Computed values

Bi3In4S12Sb (space group Pm) by r2SCAN => average distance between Sb and its 3 nearest neighbours 2.565 Å, average distance between Bi and its 3 nearest neighbours 2.655 Å
ordered K0.25Na0.25Li0.5BeSb (space group C2/m) by PBEsol => average distance between Sb and its 3 nearest neighbours 2.484 Å
As2P9Sb (space group P1) by rVV10 => average distance between Sb and its 3 nearest neighbours 2.617 Å
As3F4O4Sb (space group P1) by rVV10 => average distance between Sb and its 3 nearest neighbours 2.024 Å